Calculated properties

According to hybrid DFT (HSE06), Cd3I5 in P-3m1 has a calculated bandgap energy of 2.62 eV.
According to DFT (r2SCAN), PtNi₄Hf in F-43m, #216 has an enthalpy of formation of -0.52 eV per atom.
At the DFT (r2SCAN) level, a (11-20) slab of Ir₆W in P6₃/m, #176 shows a work function of 4.95 eV.
According to r2SCAN+rVV10, CdAlSbS in R3m has an enthalpy of formation of -0.56 eV per atom.
At the DFT (r2SCAN) level, In2SeS2 in R3m shows a calculated bandgap energy of 0.86 eV.
According to DFT (r2SCAN), a (113) slab of Cu₂Pt₁₉Ir₃Si₁₂ in P-42m, #111 (remark: on the Ir3Pt7Cu2 side of (113), next to Ir) has a dissociation barrier of adsorbed CH₄ (r2SCAN) of 0.47 eV, a dissociative adsorption barrier of gas-phase CH₄ (r2SCAN) of 0.34 eV, a r2SCAN final-state (FS) energy of CH₄ split into neighbouring adsorbates of -0.10 eV and a r2SCAN TS energy for CH₄ dissociation relative to the gas-phase molecule and clean surface of 0.34 eV.
At the DFT (r2SCAN) level, TaAu₃S₄ in P-43m, #215 shows a modulus of rigidity (G) of 18 GPa and a Young's modulus of 47 GPa.
At the r2SCAN+rVV10 level, ordered In₀.₈₇₅Al₀.₁₂₅As in F-43m, #216 shows an average volume per atom of 27.4 Å³ per atom.
According to DFT (r2SCAN), Fe₄ThP₂ in P4₂/mnm, #136 has a magnetic moment per atom of 1.39 μB/atom.
At the r2SCAN+rVV10 level, Cd₆Hg₃Li₂GeTe₄Se₈ in P222, #16 shows an average volume per atom of 29.1 Å³ per atom.
At the DFT (r2SCAN) level, Re10OsC3N2 in P-6m2 shows a surface energy γ of the lowest-energy face in its most stable termination at the carbon-rich limit of 1.52 J m-2 and a work function Φ for the most stable facet and termination at the C-rich limit of 5.77 eV.
According to DFT (r2SCAN), a (110) slab of AlSr₂SbO₆ in Fm-3m, #225 has a specific surface energy of 1.59 J m-2.
According to DFT (r2SCAN), Al₂BeSiAs₄ in Pc, #7 has an enthalpy of formation of -0.44 eV per atom.
According to DFT (r2SCAN), the (10-12) surface of YNbN2 in P63/mmc has a specific surface energy of 1.93 J m-2.
According to r2SCAN+rVV10, Ag₁₀Te in Cmcm, #63 has a bulk elastic modulus of 93 GPa.
According to DFT (r2SCAN), BaLa2Sb2 in P4/mbm has a calculated bandgap energy of 0.00 eV.
At the DFT (r2SCAN) level, Ni₃Ge₂Si in Pmmn, #59 shows a density ρ of 7.79 g cm⁻³, a ΔE vs. competing phases of 133 meV atom⁻¹, a cohesion energy of 4.62 eV per atom and a density of states at the Fermi level of 0.29 per eV per atom.
According to hybrid DFT (HSE06), HfNTe in P2/c, #13 has a calculated minimum direct band gap of 0.92 eV and a bandgap calculated with spin–orbit coupling (SOC) of 0.24 eV.
At the r2SCAN+rVV10 level, a (10-17) slab of ThBaSbS in R3m, #160 shows a specific surface energy of 0.76 J m-2.
According to r2SCAN+rVV10, MgCaB₄C₄ in P4/nbm, #125 has an enthalpy of formation of -0.26 eV per atom.
At the DFT (r2SCAN) level, the (100) surface of YVO3 in Pnma shows a specific surface energy of 1.64 J m-2.
According to hybrid DFT (HSE06), SnMg₆O₈ in Fm-3m, #225 has an average volume per atom of 10.4 Å³ per atom.
According to hybrid DFT (HSE06), AlSr₂AsO₆ in Fm-3m, #225 has a calculated bandgap energy of 3.26 eV.
According to DFT (r2SCAN), the (201) surface of MgZnO2 in P2/m has a specific surface energy of 0.69 J m-2.
According to DFT (r2SCAN), CsKBa5Nb8O26 in P4/mmm has a bulk elastic modulus of 64 GPa.
At the DFT (r2SCAN) level, TlLa₃ in Pm-3m, #221 shows a modulus of rigidity (G) of 22 GPa and a Young's modulus of 55 GPa.
At the DFT (r2SCAN) level, kyanite (Al₂SiO₅) in P-1, #2 shows a modulus of rigidity (G) of 134 GPa and a Young's modulus of 326 GPa. Measurements on Al2SiO5 (P-1) find a shear modulus of 96.6 GPa (kyanite, 298 K). Measurements on Al2SiO5 (sillimanite, Pnma) find a Young's modulus of 236 GPa (single crystal, isotropic average).
At the hybrid DFT (HSE06) level, MgZnGa2Al2Te2Se6 in P1 shows a calculated minimum direct band gap of 2.68 eV and a bandgap calculated with spin–orbit coupling (SOC) of 2.56 eV.
According to hybrid DFT (HSE06), GdCsF₄ in P2₁/m, #11 has a calculated minimum direct band gap of 8.73 eV.
According to DFT (r2SCAN), YFe2Co5B2 in Cmmm has an average volume per atom of 11.3 Å³ per atom.
At the DFT (r2SCAN) level, GaRuLa₄Te₂ in R-3m, #166 shows a modulus of rigidity (G) of 26 GPa and a Young's modulus of 68 GPa.
At the DFT (r2SCAN) level, the (10-12) surface of MgAu2Ga in P63/mmc shows a specific surface energy of 0.97 J m-2.